Task: estimate the DFT-r2SCAN result for Co substituting for V in CrV2S4 (P-1) (1 in 8) (remark: doubtful).
Answer: density of states within about 0.4 eV of the Fermi level 0.339 states/eV per atom, spin polarisation near the Fermi level 10.63 %, net spin moment of the cell 4.278 μB and largest spin moment on one atom 2.857 μB

Q: What does DFT-HSE06 give for intermetallic VZnHgGa (Pmmm)?
A: The density of states within about 0.4 eV of the Fermi level is 0.259 states/eV per atom, the shear modulus (Hill average) is 56.93 GPa, the Young's modulus (Hill average) is 147.6 GPa, the energy of mixing from VZn2Ga and VHg2Ga in the P4/mmm structure is 5.287 meV/atom, the Poisson's ratio (Hill average) is 0.297 and the longitudinal speed of sound in a polycrystal is 4.392 km/s.

Q: What does GAM give for neutral Oᵢ in titanium molybdenum niobium sulfide (TiMo₂NbS₈) (Imm2) (cell size N_atoms = 24)?
A: The density of states within about 0.4 eV of the Fermi level is 0.230 states/eV per atom, the spin polarisation near the Fermi level is 2.07 %, the net spin moment of the cell is 1.072 μB and the largest spin moment on one atom is 0.275 μB.

Task: estimate the DFT-HSE06 result for Cr substituting for Mn (3-fold site) in Mn3ZnC2 (P63/mmc) (1 in 24).
Answer: density of states within about 0.4 eV of the Fermi level 0.277 states/eV per atom, spin polarisation near the Fermi level 0.35 %, net spin moment of the cell 64.82 μB and largest spin moment on one atom 3.066 μB

Q: What does DFT-PBEsol give for Au_Cu in intermetallic Hf₄RhCu (P4/mmm) (1 out of 4)?
A: The density of states within about 0.4 eV of the Fermi level is 0.681 states/eV per atom.

Task: estimate the DFT-HSE06 result for Mo_Zr (next to 3 C and 3 N) in Zr₂TiCN₂ (P3m1) (25% Mo-doped).
Answer: density of states within about 0.4 eV of the Fermi level 0.266 states/eV per atom

Task: estimate the rVV10 result for Ta_Ti (next to 3 S and 3 Se) in Ti₂Pt₃S₅Se₅ (P1) (1 out of 4).
Answer: density of states within about 0.4 eV of the Fermi level 0.361 states/eV per atom

Q: What does HSE06+D3(BJ) give for niobium vanadium sulfide (NbVS₅) (P2₁/m)?
A: The density of states within about 0.4 eV of the Fermi level is 0.167 states/eV per atom.

Task: estimate the MGGAC result for Fe3N2 (Pnma).
Answer: density of states within about 0.4 eV of the Fermi level 0.512 states/eV per atom, spin polarisation near the Fermi level -26.31 % and largest spin moment on one atom 3.214 μB

Q: What does r2SCAN+D3(BJ) give for niobium molybdenum rhenium sulfide (NbMo₂ReS₈) (Pmm2)?
A: The density of states within about 0.4 eV of the Fermi level is 0.361 states/eV per atom.

Q: What does DFT-PBEsol give for intermetallic CoIn₆ (P4/mmm)?
A: The density of states within about 0.4 eV of the Fermi level is 0.579 states/eV per atom.

Q: What does DFT-HSE06 give for neutral V_Sb (next to 2 Ir and 8 Zr) in zirconium iridium antimonide (Zr₁₀IrSb₅) (C2) (cell size N_atoms = 32)?
A: The density of states within about 0.4 eV of the Fermi level is 0.626 states/eV per atom.

Q: What does SOGGA give for a neutral Ti-on-La antisite (site 2 of 3) in La3Ti4O12 (Amm2) (38-atom cell)?
A: The density of states within about 0.4 eV of the Fermi level is 0.346 states/eV per atom.

Task: estimate the r2SCAN+SOC result for neutral V_In in nickel indium telluride (Ni₅InTe) (P4/mmm) (cell size N_atoms = 28).
Answer: density of states within about 0.4 eV of the Fermi level 0.699 states/eV per atom

Q: What does mBEEF give for a neutral Ni-on-Cr antisite in CrNiP (P-62m) (27-atom cell)?
A: The density of states within about 0.4 eV of the Fermi level is 0.493 states/eV per atom, the spin polarisation near the Fermi level is 16.83 %, the net spin moment of the cell is 22.26 μB and the largest spin moment on one atom is 2.977 μB.

Task: estimate the HSE12s result for intermetallic Mg₅Sc₆Al (Cmmm).
Answer: density of states within about 0.4 eV of the Fermi level 0.726 states/eV per atom

Q: What does DFT-HSE06 give for neutral V_Cu in intermetallic Zr₄PtCu (P4/mmm) (cell size N_atoms = 24)?
A: The density of states within about 0.4 eV of the Fermi level is 0.561 states/eV per atom.

Q: What does r2SCAN+SOC give for Ir_Rh (next to 1 Mn, 5 Rh and 8 Ti) in intermetallic Ti₄MnRh₃ (P4/mmm) (1 out of 12) (remark: doubtful: the cells may differ in a second way, such as a distortion that only some of them made, so their differences needn't come from the stated change)?
A: The density of states within about 0.4 eV of the Fermi level is 0.735 states/eV per atom.

Task: estimate the DFT-r2SCAN result for hafnium selenide (Hf₅Se₄) (I4/m).
Answer: density of states within about 0.4 eV of the Fermi level 0.477 states/eV per atom

Task: estimate the DFT-r2SCAN result for Ba5Ag2Sn (Fmmm).
Answer: density of states within about 0.4 eV of the Fermi level 0.882 states/eV per atom

Task: estimate the DFT-HSE06 result for a neutral W-on-Mo antisite in TaWMo2 (P4/mmm) (32-atom cell).
Answer: density of states within about 0.4 eV of the Fermi level 0.379 states/eV per atom

Q: What does DFT-r2SCAN give for neutral Ti_Ir in intermetallic ZrTiMoIr (F4̄3m) (cell size N_atoms = 32)?
A: The density of states within about 0.4 eV of the Fermi level is 0.642 states/eV per atom.

Task: estimate the DFT-HSE06 result for neutral Pd_Cu in intermetallic Hf₄PdCu (P4/mmm) (cell size N_atoms = 54).
Answer: density of states within about 0.4 eV of the Fermi level 0.535 states/eV per atom

Task: estimate the DFT-PBEsol result for Te_Se (3-fold site) in Chevrel-phase SrMo₆Se₈ (1 out of 16).
Answer: density of states within about 0.4 eV of the Fermi level 0.408 states/eV per atom

Q: What does DFT-HSE06 give for neutral V_Te (6-fold site) in a sheet of scandium telluride (ScTe₃) (cell size N_atoms = 32)?
A: The density of states within about 0.4 eV of the Fermi level is 0.192 states/eV per atom.

Task: estimate the HSEsol result for intermetallic LaZn₅Ga₇ (C2) (remark: doubtful).
Answer: density of states within about 0.4 eV of the Fermi level 0.306 states/eV per atom

Q: What does r2SCAN+rVV10 give for O substituting for N in W2NCl8 (P-1) (1 in 4)?
A: The density of states within about 0.4 eV of the Fermi level is 0.524 states/eV per atom.

Q: What does DFT-r2SCAN give for zirconium titanium palladium telluride (Zr₂TiPdTe₈) (Pm)?
A: The density of states within about 0.4 eV of the Fermi level is 0.433 states/eV per atom.

Q: What does HSE03 give for Ag_Ti in titanium silicide (TiSi₂) (P3₂12) (1 out of 9)?
A: The density of states within about 0.4 eV of the Fermi level is 0.303 states/eV per atom.

Q: What does r2SCAN+SOC give for Au substituting for Pd (site 2 of 2) in CaPd6In6 (Immm) (8.33% Au)?
A: The density of states within about 0.4 eV of the Fermi level is 0.448 states/eV per atom.

Task: estimate the DFT-r2SCAN result for a neutral Sn vacancy in ScZr3Sn2 (P-4m2) (24-atom cell).
Answer: density of states within about 0.4 eV of the Fermi level 0.892 states/eV per atom

Task: estimate the WC result for Zr_Rh in intermetallic RhSn₂ (I4/mcm) (1 out of 8).
Answer: density of states within about 0.4 eV of the Fermi level 0.440 states/eV per atom